We ran HSE06-D3(BJ)//r2SCAN+rVV10 on the etch step (*Si)2SiCl2 + Cl2(g) → (*Si)SiCl3 + *SiCl (Cl2 breaking the Si-Si back bond; once the site has reacted with 1 Cl2) on (2×1) Si₀.₅Ge₀.₅(100) with one chlorine atom chemisorbed on each atom of the surface dimers (at the Si that starts bonded to Cl at 2.04, Cl at 2.06, Si at 2.33 and Si at 2.33 Å, whose 2.33 Å bond breaks, 1.22 nm² cell) (remark: r2SCAN+rVV10 missed its lab check on barriers; a higher saddle may lie on the way; a lower path may exist; includes the strain of a crowded layer; one random arrangement of the alloy) and found that its reaction barrier measured from the adsorbed initial state is 1.18 eV, its barrier height relative to the separated reactants is 0.98 eV, its reverse activation barrier is 3.57 eV and its overall forward barrier (maximum energy rise between any two states in reaction order) is 1.18 eV.

When the reaction O-H* + O-Zr(NMe2)3* → (O)2Zr(NMe2)2* + HNMe2 (later ligand exchange; following O-H* + Zr(NMe2)4 → O-Zr(NMe2)3* + HNMe2; the grafted Zr is bonded to one O and one OH of the surface) on (101) face of α-cristobalite (SiO₂) bearing 4.9 single silanols (≡Si–OH) per square nanometre (1.63 nm² cell) is calculated with RPBE//r2SCAN+rVV10 (remark: r2SCAN+rVV10 missed its lab check on barriers; the starting surface has a lower form), the activation energy is 0.03 eV, the reverse barrier from the adsorbed products is 0.81 eV and the largest energy rise from any state to any later state along the reaction coordinate, including product desorption is 0.03 eV.

When the etch step (*Ge)(*GeH)2GeI + I(g) → (*GeH)2GeI2 + *Ge• (I• breaking the Ge-Ge back bond) on Ge(110) whose top-layer Ge atoms each carry one H (1.36 nm² cell) is calculated with RPBE//r2SCAN+rVV10 (remark: r2SCAN+rVV10 missed its lab check on barriers; semilocal DFT tends to lower or remove radicals' barriers), the reaction barrier with respect to the adsorbed reactant is 0.47 eV and the reverse activation barrier, Ea,rev is 0.45 eV.

We ran HSE06-D3(BJ)//r2SCAN+rVV10 on the etch step (*N)3Si(OH) + H2O(g) + H2O(g) → (*N)2Si(OH)2 + *NH + H2O(g) (H2O breaking the Si-N back bond, with a second H2O as the proton's relay) on β-Si₃N₄(101̄0) slab capped with 4.5 NH₂/nm² and 4.5 NH/nm² (1.32 nm² cell) (remark: r2SCAN+rVV10 missed its lab check on barriers) and found that its reaction barrier measured from the adsorbed initial state is 2.76 eV, its barrier height relative to the separated reactants is 1.52 eV and its reverse barrier from the adsorbed products is 1.47 eV.

We ran RPBE//r2SCAN+rVV10 on the reaction O-H* + SiMeCl3 → O-SiMeCl2* + HCl (first ligand exchange) on hydroxylated α-Al₂O₃ (0001) with a bridging OH density of 15.3 nm⁻² (1.37 nm² cell) (remark: r2SCAN+rVV10 missed its lab check on barriers) and found that its activation energy, taken as the largest minimum-to-saddle rise is 1.50 eV, its ETS relative to the separated reactants is 1.67 eV and its largest energy rise from any state to any later state along the reaction coordinate, including product desorption is 1.67 eV.

When the reaction NH3(g) → NH2* + H* (dissociative adsorption) at two top atoms that face each other across a trough (bare Si and bare Si) on H-terminated Si(110) except at the reaction site (1.25 nm² cell) is calculated with rev-vdW-DF2//r2SCAN+rVV10 (remark: r2SCAN+rVV10 missed its lab check on barriers), the activation energy with respect to the adsorbed reactant is 0.17 eV, the transition state energy with respect to the isolated reactants is -1.50 eV and the barrier for the reverse reaction is 0.94 eV.

We ran HSE06-D3(BJ)//r2SCAN+rVV10 on the reaction SnH4(g) → SnH3* + H* (dissociative adsorption; SnH3 goes to the Ge atom and H to the Sn atom) at neighbouring atoms of two dimers in one row (bare Ge and bare Sn) on clean Ge(001)-2×1 (2.56 nm² cell) (remark: r2SCAN+rVV10 missed its lab check on barriers; a barrierless path may exist; a lower path may exist; may be too high, as neighbouring dimers tilt alike at a saddle) and found that its activation energy with respect to the adsorbed reactant is 0.81 eV, its transition state energy with respect to the isolated reactants is 0.20 eV and its barrier for the reverse reaction is 0.30 eV.